Calculated properties

| compound | symmetry | functional | result |
|---|---|---|---|
| Sr3LaAl3TaO12 | Cmmm | DFT-r2SCAN | mean Bader effective charge Q_B of Sr 1.62 e; mean Bader effective charge Q_B of La 2.16 e; mean Bader effective charge Q_B of Al 2.60 e; mean Bader effective charge Q_B of Ta 2.98 e; mean Bader effective charge Q_B of O -1.48 e |
| Rb2PtAuO4 | Amm2 | DFT-r2SCAN | mean Bader effective charge Q_B of Rb 0.87 e; mean Bader effective charge Q_B of Pt 1.03 e; mean Bader effective charge Q_B of Au 1.09 e; mean Bader effective charge Q_B of O -0.97 e |
| orthorhombic CaMgPtIn | Amm2 | DFT-r2SCAN | mean Bader effective charge Q_B of Ca 1.37 e; mean Bader effective charge Q_B of Mg 1.42 e; mean Bader effective charge Q_B of Pt -2.36 e; mean Bader effective charge Q_B of In -0.42 e |
| tetragonal Ta₃Nb₂ | I4/mmm | DFT-r2SCAN | mean Bader effective charge Q_B of Ta -0.07 e; mean Bader effective charge Q_B of Nb 0.10 e |
| triclinic CsLaSn₂Br₈ | P1̄ | r2SCAN+rVV10 | mean Bader effective charge Q_B of Cs 0.86 e; mean Bader effective charge Q_B of La 2.02 e; mean Bader effective charge Q_B of Sn 1.19 e; mean Bader effective charge Q_B of Br -0.66 e |
| orthorhombic CaCu₂Si | Cmcm | DFT-r2SCAN | mean Bader effective charge Q_B of Ca 1.38 e; mean Bader effective charge Q_B of Cu -0.49 e; mean Bader effective charge Q_B of Si -0.39 e |
| tetragonal SrCo₂V₂O₈ | I4₁cd | r2SCAN+U | mean Bader effective charge Q_B of Sr 1.69 e; mean Bader effective charge Q_B of Co 1.47 e; mean Bader effective charge Q_B of V 2.26 e; mean Bader effective charge Q_B of O -1.14 e |
| Cu3SeS | Ama2 | DFT-r2SCAN | mean Bader effective charge Q_B of Cu 0.48 e; mean Bader effective charge Q_B of Se -0.64 e; mean Bader effective charge Q_B of S -0.81 e |
| monoclinic Ba₄RhS | C2/m | r2SCAN+rVV10 | mean Bader effective charge Q_B of Ba 0.84 e; mean Bader effective charge Q_B of Rh -1.86 e; mean Bader effective charge Q_B of S -1.49 e |
| orthorhombic Y₃CuAl₄ | Pmmn | DFT-r2SCAN | mean Bader effective charge Q_B of Y 1.50 e; mean Bader effective charge Q_B of Cu -2.03 e; mean Bader effective charge Q_B of Al -0.61 e |
| tetragonal LaY₂SnC | P4/mmm | DFT-r2SCAN | mean Bader effective charge Q_B of La 1.34 e; mean Bader effective charge Q_B of Y 1.57 e; mean Bader effective charge Q_B of Sn -2.19 e; mean Bader effective charge Q_B of C -2.28 e |
| orthorhombic Ag₂CuHF₆ | Pmn2₁ | r2SCAN+U | mean Bader effective charge Q_B of Ag 1.07 e; mean Bader effective charge Q_B of Cu 1.40 e; mean Bader effective charge Q_B of H 0.75 e; mean Bader effective charge Q_B of F -0.71 e |
| orthorhombic SrSn₂Se₄ | I222 | r2SCAN+rVV10 | mean Bader effective charge Q_B of Sr 1.54 e; mean Bader effective charge Q_B of Sn 1.06 e; mean Bader effective charge Q_B of Se -0.91 e |
| tetragonal CaAu₂Al₄Si | P4/nmm | DFT-r2SCAN | mean Bader effective charge Q_B of Ca 1.42 e; mean Bader effective charge Q_B of Au -3.29 e; mean Bader effective charge Q_B of Al 1.77 e; mean Bader effective charge Q_B of Si -1.92 e |
| CaLa2N2 | Immm | DFT-r2SCAN | mean Bader effective charge Q_B of Ca 1.34 e; mean Bader effective charge Q_B of La 1.36 e; mean Bader effective charge Q_B of N -1.87 e |
| triclinic Y₂GeO₄(CO₃) | P1̄ | DFT-r2SCAN | mean Bader effective charge Q_B of Y 2.32 e; mean Bader effective charge Q_B of Ge 2.45 e; mean Bader effective charge Q_B of C 2.39 e; mean Bader effective charge Q_B of O -1.35 e |